Si2CSn (Fmm2) by r2SCAN meta-GGA -> E_form 0.39 eV atom⁻¹
Cd3Al3Bi3SeS2 (No. 8) by r2SCAN meta-GGA -> E_form -0.44 eV atom⁻¹
LaPt4Zn2 (No. 139) by HSE06 hybrid DFT (remark: doubtful: it includes the strain energy of another functional's geometry) -> E_form -0.78 eV atom⁻¹
AgGeSb (No. 186) by r²SCAN-L -> E_form 0.24 eV atom⁻¹